{"compound": "InPd5Se", "space_group": "P4/mmm", "method": "DFT-PBEsol", "cell volume per atom [Å³/atom]": 16.1}
{"compound": "AgCdRbTe2", "space_group": "I-4m2", "method": "WC", "cell volume per atom [Å³/atom]": 31.2}
{"compound": "Cl6CsLaNa2", "space_group": "R3", "method": "DFT-r2SCAN", "cell volume per atom [Å³/atom]": 30.8}
{"compound": "Ag2I6KLa", "space_group": "R3", "method": "DFT-r2SCAN", "cell volume per atom [Å³/atom]": 39.8}
{"compound": "B4 magnesium selenide", "method": "DFT-PBEsol", "cell volume per atom [Å³/atom]": 26.2}
{"compound": "Co2RuTa2V", "space_group": "C2/m", "method": "r²SCAN+rVV10", "cell volume per atom [Å³/atom]": 13.6}
{"compound": "GeSi3Sn4", "space_group": "Pmm2", "method": "PET-OMat-S (machine-learned potential)", "cell volume per atom [Å³/atom]": 28.3}
{"compound": "AlGeW4", "space_group": "I422", "method": "DFT-HSE06", "cell volume per atom [Å³/atom]": 15.1}
{"compound": "NbTi", "space_group": "I4/mmm", "method": "SG4", "cell volume per atom [Å³/atom]": 17.0}
{"compound": "ClI", "space_group": "P21/c", "method": "HSE06+D3", "cell volume per atom [Å³/atom]": 44.8}
{"compound": "GeSc2", "space_group": "P63/mmc", "method": "DFT-PBEsol", "cell volume per atom [Å³/atom]": 19.0}
{"compound": "MgMnSn", "space_group": "P4/nmm", "method": "PET-OMat-S (machine-learned potential)", "cell volume per atom [Å³/atom]": 20.1}
{"compound": "AlMoNi2", "space_group": "P63/mmc", "method": "DFT-r2SCAN", "cell volume per atom [Å³/atom]": 12.8}
{"compound": "FO3TeTl", "space_group": "P21/m", "method": "r²SCAN+D3(BJ)", "cell volume per atom [Å³/atom]": 16.9}
{"compound": "As4Ga2Sr3", "space_group": "C2/m", "method": "PET-OMAD-S (machine-learned potential)", "cell volume per atom [Å³/atom]": 25.6}
{"compound": "CaIrSn", "space_group": "P4/nmm", "method": "DFT-HSE06", "cell volume per atom [Å³/atom]": 23.1}
{"compound": "AlB2Ga2N5", "space_group": "R3m", "method": "PET-OMAD-S (machine-learned potential)", "cell volume per atom [Å³/atom]": 9.0}
{"compound": "GaAl3N4", "space_group": "P-43m", "system": "-0.75% biaxial strain in the (001) plane", "method": "vdW-DF2", "cell volume per atom [Å³/atom]": 11.2}
{"compound": "Ta3Ti", "space_group": "Immm", "system": "at a pressure of 8 GPa", "method": "DFT-PBEsol", "cell volume per atom [Å³/atom]": 16.6}
{"compound": "HfS4Sn", "space_group": "P3m1", "method": "r²SCAN+D3(BJ)", "cell volume per atom [Å³/atom]": 22.8}
{"compound": "C3SSe2Y6", "space_group": "C2/m", "method": "HISS", "cell volume per atom [Å³/atom]": 19.6}
{"compound": "Bi2S4Sn2Te", "space_group": "Cm", "method": "SevenNet-l3i5 (machine-learned potential)", "cell volume per atom [Å³/atom]": 29.6}
{"compound": "C4GeSi4Sn", "space_group": "Cm", "method": "PET-OMat-S (machine-learned potential)", "cell volume per atom [Å³/atom]": 13.3}
{"compound": "Rb4Br3I", "space_group": "Cmmm", "method": "DFT-r2SCAN", "cell volume per atom [Å³/atom]": 43.8}